Compound & Space group & Method & Remark & net magnetic moment μ [Bohr magnetons per atom] \\
\hline
TiVGa$_6$ & P4/mmm, no. 123 & r²SCAN+rVV10 & the magnetic order is undecided & 0.01 \\
La$_3$MgAl$_8$ & P$\bar{4}$m2, no. 115 & r2SCAN & - & 0.00 \\
NiHf(BO$_3$)$_2$ & P2/c, no. 13 & r²SCAN+U & - & 0.00 \\
Cs$_2$Mg$_2$S$_3$ & C2/m, no. 12 & r²SCAN+rVV10 & - & 0.00 \\